Simulation summary

monoclinic Ga2V2O7 (space group C2/m)
functional: PBEsol+SOC
net magnetic moment μ: 0.2 μB/atom

orthorhombic La2Pt4AlSi3 (space group C222), lead incorporated on the silicon sublattice (4-fold site), 1 of 9 replaced
functional: BEEF-vdW
remark: doubtful: it includes the strain energy of another functional's geometry
energy of substitution: 1.6 eV

FeGe2, (100) thin film, around 9 Å in thickness
functional: GGA-PBEsol
workfunction: 4.8 eV

rhombohedral Pt2PdSi4 (space group R-3m)
functional: N12
density of states N(E) averaged over approximately E_F ± 0.4 eV: 0.326 states/eV per atom